Calculated properties

CeYRh4 (F-43m, no. 216), compare: mixture by LDA against the same mixture relaxed again => ΔE_LDA vs. competing-phase mixture 16 meV/atom
PtSbS (P2_13, no. 198), compare: mixture by LDA against the same mixture relaxed again => ΔE_LDA vs. competing-phase mixture 16 meV/atom